Computed values

Formula & Symmetry & Case & Functional & Remark & Result \\
\hline
InP (indium monophosphide) & F-43m, No. 216 & P-site Ga in the core of the 30° P-core Shockley partial, Burgers vector 1/6⟨112⟩, line along ⟨110⟩, glide plane (111), core structure: glide set, with its core atoms paired along the line, one defect per 16.7 Å of line & HSE06 on r2SCAN geometries & not checked against measurements & transition level above the bulk valence band (-1/-2, in the bulk) 1.09 eV \\
amorphous In-Ga-Zn-O (In:Ga:Zn = 1:4:1) & - & Ga atom (bonded to 4 O at 1.80 to 1.87 Å) (the higher in coupling of 2 such), pristine, quenched model 6 & r2SCAN with semicore states & such values missed their lab check; a learned potential made the glass & quadrupole coupling C_Q of ⁷¹Ga 19.5 MHz \\
gas-phase reaction GeCl(NH$_2$)$_3$ + NH$_3$ → Ge(NH$_2$)$_4$ + HCl & - & - & CCSD(T)//ωB97X-D3(BJ) & the same calculation in ωB97M-V missed its lab check on activation energies; its basis overbinds saddles with such heavy atoms, so the barrier is probably too low & transition-state enthalpy at 298 K (relative to the separated reactants, singlet path, step 1 of 2) 21.7 kJ/mol \\
YAl3N4 & Cm & Si on N's site, an ordered alloy, on the 2a site with 4 Al neighbours at a mean 2.02 Å & r2SCAN with HSE06 band edges & a lower state may be missing; an unsure finite-size correction; the host's gap may be too narrow; this method missed its lab check & transition level above valence band (+4/+2) 1.67 eV; transition level below conduction band (+4/+2) 2.04 eV \\
amorphous oxide of Ga and Zn in the atomic ratio 1:5 & - & O atom (bonded to 1 Ga and 2 Zn; 3.54 Å from the defect) at an O vacancy (charge 0; the missing O was bonded to 1 Ga and 2 Zn; nearest metals Zn at 1.6 Å, Zn at 1.6 Å, Ga at 1.6 Å, Zn at 3.2 Å and Zn at 3.4 Å) & r2SCAN & such values missed their lab check; a learned potential made the glass & quadrupole coupling C_Q of ¹⁷O 4.23 MHz; field-gradient asymmetry η 0.23 \\
ZrB2 & P6/mmm & Ge migration by the interstitial mechanism & RPBE on r2SCAN geometries & not checked against measurements & migration barrier (within the (001) plane) 4.64 eV; upper bound on the migration barrier (in all three dimensions) 4.92 eV \\
amorphous In-Zn oxide (In:Zn = 2:1) & - & O atom (bonded to 3 In and 1 Zn; 3.93 Å from the defect) at interstitial H (charge -1; as H on metal; nearest metals In at 1.8 Å, In at 2.1 Å, In at 2.4 Å, Zn at 3.0 Å and Zn at 3.1 Å) & r2SCAN & such values missed their lab check; a learned potential made the glass; usually not the lowest form at this charge & quadrupole coupling C_Q of ¹⁷O -2.55 MHz; field-gradient asymmetry η 0.46 \\
elementary step HCOOH* → CHOH* + O* on O-covered Ru(0001) with 5.9 preadsorbed O atoms per nm² & - & surface cell area 1.02 nm² & r2SCAN+rVV10//rev-vdW-DF2 & the same calculation in rev-vdW-DF2 missed its lab check on clean surfaces' barriers; the barrier may be too high, as the path starts above the reactants' lowest state & activation barrier from the adsorbed reactant 1.23 eV; reverse activation barrier from the separately adsorbed products 1.04 eV; energy of the transition state less that on the clean surface, both relative to the gas 0.49 eV \\
O on N's site with added H near the interface of Si3N4 on the polar faces of GaN & - & interface 2 (Si$_3$N$_4$ on N-polar GaN(000-1)), 6.0 Å into the GaN & TASK & one site in one model; shallow levels aren't counted & stable charge with the Fermi level at the VBM of GaN 2 e; stable charge with the Fermi level at the CBM of GaN 0.00 e \\
W(CH$_3$) adsorbed on the Si-terminated (112) surface of tetragonal WSi$_2$ precovered with Si at 14.5 nm⁻² & - & surface cell area 1.24 nm² & rev-vdW-DF2 & this method missed its lab check on clean surfaces; the surface itself rearranges; the search may have missed a lower arrangement of the layer & formation energy (against W(s), CH4(g) and H2(g)) 1.06 eV; change in adsorption energy from the clean surface (positive if weaker) 0.07 eV \\
glassy phosphosilicate network of composition Si$_{32}$P$_4$O$_{74}$ with 0.125 P atoms per Si & - & reaction P-O + CH3OH → P-OCH3 + H-O of one molecule with one P-O bond, a single P–O bond of 1.59 Å picked for a low-lying TS, where the attacked P has 4 O neighbours and the leaving O has 1 P and 1 Si, inclined at 136° to the bond, with the molecule nearby before it reacts & r2SCAN+rVV10 & the glass is a bond-switching model & distance from the attacked P to the leaving O 1.58 Å; distance from the attacked P to the molecule's O 3.36 Å; distance from the molecule's O to the transferred H 0.97 Å; distance from the leaving O to the transferred H 4.58 Å \\
gaseous GeHMe3 & - & name: trimethylgermane & G0W0@ωB97X-D3(BJ)//ωB97X-D3(BJ) & - & binding energy of occupied level 1 (counted from the highest, with levels of like energy grouped) 10.7 eV; binding energy of occupied level 2 (counted from the highest, with levels of like energy grouped) 11.2 eV; binding energy of occupied level 3 (counted from the highest, with levels of like energy grouped) 13.9 eV; binding energy of occupied level 4 (counted from the highest, with levels of like energy grouped) 14.4 eV; binding energy of occupied level 5 (counted from the highest, with levels of like energy grouped) 16.7 eV \\